First-principles data

Q: What does r²SCAN+D3(BJ) give for Hf2Zr2S5Te3 in P1?
A: The lattice constant a is 3.768 Å, the lattice constant b is 6.513 Å and the lattice constant c is 13.19 Å.

Task: estimate the r²SCAN result for Sr6Pt2Pd in P-31m.
Answer: lattice constant a 7.423 Å, lattice constant c 7.133 Å, density 4.987 g/cm³, mean distance to the nearest neighbour 3.019 Å and shortest distance between two atoms 3.010 Å